Computed values

Within transition-state theory on optB88-vdW//r2SCAN+rVV10, the reaction O-H* + HfCp(NMe2)3 → O-Hf(C5H5)(NMe2)2* + HNMe2 (HfCp(NMe2)3 = (cyclopentadienyl)tris(dimethylamido)hafnium) at a full inhibitor layer of benzotriazole (bound by benzotriazole + OH* → C6H4N3* + H2O; 4.2 per nm²) on amorphous HfO<sub>2</sub> with 6.7 OH/nm² (1.19 nm² slab cell, gas phase at 10 Pa) (remark: not checked against measurements; a surface atom is drawn up, over an unknown barrier; from a constrained structure, not a true saddle; one patch of a glass that a learned potential made; the final products' energy is unknown; with estimated vibrations) is found to have a log10 of the site-normalized net reaction rate in s⁻¹ at 150 °C, with competing channels neglected of -45.9, a log10 of the site-normalized net reaction rate in s⁻¹ at 250 °C, with competing channels neglected of -38.5 and a log10 of the site-normalized net reaction rate in s⁻¹ at 350 °C, with competing channels neglected of -33.4.